First-principles data

r²SCAN+rVV10 gives a metal–ferroelectric–metal stack (P4mm KNbO3 (001) film, IrAl (001) electrodes with Ir termination, short-circuited) (thickness 17 cation planes, terminated by NbO2, IrAl in the CsCl structure strained to match the ferroelectric, abrupt junctions, single-domain state) (remark: not checked against measurements; the electrode is strained by up to 6.1%; sensitive to the k-mesh; carriers spilled into the film in r2SCAN+rVV10, so barriers and fields reflect a pinned band edge, not the interface) a dielectric displacement at the film centre of 27.9 μC/cm2.
r²SCAN + Landauer transport predicts that the interface between two L1_2-Al3Sc(111) slabs with 11.5 interfacial F atoms per nm² (layers listed bottom-up, with close-packed rows aligned and the two leads in twin orientation) (remark: this method missed its lab check on sharp joins of pure metals; an idealized interface; a lower structure may exist) has a RA of 3.57 fΩ m², a R̄ of 65.8 % and a ballistic Landauer conductance per unit area of 0.1843 ×10¹⁵ S/m².
As measured, Si (Fd-3m) has a defect level above the valence band of 0.17 eV (for Al, interstitial Al, double donor, second donor level (+/++)). r²SCAN with HSE06 band edges predicts that aluminum in an interstitial position in diamond cubic Si (remark: a charge may not be stable; a lower state may be missing) has a (2+/+) level relative to the valence band maximum of 0.24 eV and a (2+/+) level's depth below the conduction band minimum of 0.90 eV.
DFT-PBEsol gives a foreign Ag atom on the (111) crystal face of Pt (Fm-3m, no. 225) (unreconstructed stepped (332) surface, 12.8 Å wide terraces, close-packed B steps with triangular microfacets, one first-layer Pt at the step bottom replaced by Ag every 8.3 Å along the step) (remark: converged only to about 0.04 eV) a WF shift vs. the pristine surface of -0.02 eV.
r²SCAN+rVV10 predicts that initially bare Al(110), after adsorbing 8.9 I per nm² (0.90 nm² cell) (remark: a rebuilt layer, which a real surface needn't reach; this method missed its lab check on level shifts) has a work function (WF) of 5.36 eV and a work-function difference, modified minus unmodified surface of 1.18 eV.
HSE06 on r²SCAN geometries gives an O atom (bonded to 1 In and 3 Zn; 3.35 Å from the defect) at interstitial H (charge -1; as H on metal; nearest metals In at 1.9 Å, In at 1.9 Å, Zn at 2.9 Å, Ga at 3.1 Å and Zn at 3.7 Å) in non-crystalline InGaZnO4 formed by cooling at 270 kelvin per picosecond (remark: such values missed their lab check; a learned potential made the glass; usually not the lowest form at this charge) a NQCC C_Q for ¹⁷O of 2.38 MHz.
DFT-r2SCAN gives an In atom (bonded to 6 O; 3.73 Å from the defect) at an O vacancy holding two H (charge 0; as two H on metals; the missing O was bonded to 2 In and 2 Zn; nearest metals In at 2.2 Å, In at 2.2 Å, Zn at 2.6 Å, Zn at 3.1 Å and In at 3.7 Å) in In-Ga-Zn oxide (amorphous, 2:1:2 metal atomic ratio) (remark: not checked against measurements; a learned potential made the glass; with the core hole its sign may differ) an initial-state In 1s core-level shift (CLS) from the mean In binding energy in the defect-free film of 0.09 eV and an In 1s BE shift (initial state only, same atom, defective minus pristine) of 0.10 eV.
r²SCAN+rVV10 predicts that cerium-doped Hf0.5Zr0.5O2, antipolar orthorhombic phase (Pbca), dopant concentration 6.25% of cation sites (in-plane lattice fixed to the polar phase's (111) plane at 0% biaxial strain, most stable orientation of this phase, one Hf15Zr15Ce2O64 special quasirandom structure) (remark: not checked against measurements) has a shortest pseudocubic lattice parameter of 5.054 Å, a second-longest pseudocubic lattice parameter of 5.090 Å and a max(apc, bpc, cpc) of 5.259 Å.